{"formula": "ordered Mg0.5Zn0.5Se", "sg": "Pmn21", "case": "antisite selenium on the zinc sublattice, in the growth that favours it most", "xc": "r2SCAN+rVV10 with HSE06 band edges", "energy of defect formation with the Fermi level at the gap centre [eV]": 1.59}
{"formula": "Bi2Ge3O9", "sg": "P63/m", "case": "interstitial H, in the growth that favours it most", "xc": "r2SCAN with HSE06 band edges", "energy of defect formation with the Fermi level at the gap centre [eV]": 0.60}
{"formula": "trirutile zinc tantalate", "case": "antisite tantalum on the zinc sublattice, in the growth that favours it most", "xc": "r2SCAN with HSE06 band edges", "energy of defect formation with the Fermi level at the gap centre [eV]": -3.09}
{"formula": "La2ZnPdO6", "sg": "P21/c", "case": "magnesium on the lanthanum site, in equilibrium with the phases into which the crystal would decompose", "xc": "r2SCAN with HSE06 band edges", "energy of defect formation with the Fermi level at the gap centre [eV]": 2.45}